r2SCAN run on monoclinic HfO2, at 2 gigapascals finished: distance from hafnium to the furthest atom in its first coordination sphere = 2.226 angstrom, ΔV/V0 = -1.018 %
r2SCAN+D3(BJ) run on monoclinic ordered Hf0.5Zr0.5SeTe (C2/m, monoclinic), (100)-plane biaxial strain: -1.6% finished: distance from hafnium to the furthest atom in its first coordination sphere = 2.861 angstrom, perpendicular strain ε⊥ along the (100) normal = 0.715 %
rVV10 run on HfTiSe2Te2 (P2/m), +2% uniaxial strain along [010] finished: distance from hafnium to the furthest atom in its first coordination sphere = 2.884 angstrom, mean ε_trans = -0.691 %
r2SCAN run on MgZnHfTiN4 (P2/m), +1.2% biaxial strain in the (001) plane finished: distance from hafnium to the furthest atom in its first coordination sphere = 2.181 angstrom, perpendicular strain ε⊥ along the (001) normal = -0.534 %
r2SCAN run on ZrSi2-type HfSi2, (010)-plane biaxial strain: +1.5% finished: distance from hafnium to the furthest atom in its first coordination sphere = 2.947 angstrom, perpendicular strain ε⊥ along the (010) normal = -1.186 %
r2SCAN+D3(BJ) run on HfSe3 (P21/m), +0.75% uniaxial strain along [010] finished: distance from hafnium to the furthest atom in its first coordination sphere = 2.872 angstrom, mean ε_trans = -0.144 %
HSE06+D3 run on monoclinic HfS3 (P21/m, monoclinic), +1.5% axial strain in the [010] direction finished: distance from hafnium to the furthest atom in its first coordination sphere = 2.692 angstrom, mean ε_trans = -0.319 %